Computed values

LiIr2AgO6 in R3, +2% [11-20] uniaxial strain by BEEF-vdW → DOS within ~0.2 eV of EF 0.667 states/eV per atom
RuSb4 in C2221 by HSE12s+SOC → cell volume per atom 24.9 Å3/atom
Cd2PCl in R3m by DFT (PBEsol) → C44 5.72 GPa, Poisson's ratio (Voigt–Reuss–Hill average) 0.372, longitudinal wave velocity of the polycrystalline aggregate 3.191 km/s, transverse acoustic velocity vT in polycrystalline form 1.439 km/s, Debye temperature derived from elastic moduli 160.7 K
InGaPAs in Pmm2, under biaxial strain of +0.8% in the (001) plane by DFT (PBEsol) (remark: doubtful: the gap is so narrow that the bands may be inverted) → CBM effective mass 0.03 m_e